First-principles data

formula, space group, system, method, remark, result, experimental value
TaNbCN, P3m1, "O_N defect, 11.1% O-doped, under -0.5% (0001) epitaxial strain", PBE, -, lattice parameter a 3.020 Å; lattice parameter c 5.534 Å; average distance from the impurity site to the 6 nearest atoms 2.288 Å; lattice volume change on a per-atom basis 0.383 %, -
BiSbSeTe2, Cm, -, MACE-MPA-0 (machine-learned potential), -, V/N 33.8 Å^3/atom, -
zinc-blende SnGe, -, -, PBEsol, doubtful: it includes the strain energy of another functional's geometry, ΔE_f 0.03 eV/atom, -
CuRu₃, Pm3̄m, "(111) surface plane, 8.6 Å slab", PBEsol, -, total magnetic moment per atom 0.27 μB per atom, -
WMoGeSi₃, Amm2, -, PET-OMAD-S (machine-learned potential), -, G_VRH 156.2 GPa; VRH-averaged elastic modulus E 372.5 GPa; Poisson's ratio (Hill) 0.192; longitudinal wave velocity of the polycrystalline aggregate 6.820 km/s; transverse sound velocity v_t of the polycrystalline aggregate 4.209 km/s; Debye temperature (elastic) 577.6 K, -
InGa₅N₆, P31m, -, PBEsol, -, lattice parameter a 5.613 Å; lattice parameter c 5.264 Å; ρ_calc 6.328 g/cc; ⟨d_NN⟩ 1.958 Å; minimum nearest-neighbour distance 1.926 Å, -
anti-NiAs-type niobium nitride, -, "(101̄0) surface plane, 5.1 Å slab", r2SCAN, -, theoretical electronic band gap 0.00 eV, "bulk NbN (δ, cubic, Fm-3m): band gap 0 eV (a metal, no gap)"
wurtzite aluminum antimonide, -, "(101̄0) surface plane, 15.1 Å slab", PBE+D2, -, CBM depth below vacuum 3.84 eV, "AlSb (zincblende, F-43m): electron affinity 3.65 eV"
TiMoAl6, P4/mmm, "W substituting for Ti, under -1.2% of biaxial strain in the (001) plane, 1 in 4", PET-OMAD-S (machine-learned potential), -, substitution energy E_sub 1.02 eV, -
YSc₄In₂N₇, Cm, "neutral Y_Sc defect (site 4 of 4), 28-atom supercell", PBE0, -, theoretical largest spacing between adjacent energy levels near the Fermi level 2.645 eV; theoretical energy gap between occupied and unoccupied states 2.645 eV, -
In₂PAs, Cm, "neutral Va_P defect (site 2 of 3), 24-atom supercell, elemental reference states", MACE-MPA-0 (machine-learned potential), -, defect formation energy 1.87 eV, -
TiCrC₂, R3̄m, "Ta_Ti defect, site fraction 1/7", PBEsol, -, density of states within about 0.4 eV of the Fermi energy 0.526 states/eV per atom, -